Task: estimate the r²SCAN with HSE06 band edges result for Ca on Si's site in 3C-SiC [F-43m].
Answer: highest stable charge 1 e

Task: estimate the DD-RSH-CAM result for a Bi dopant on an Al site in AlN.
Answer: highest stable charge 2 e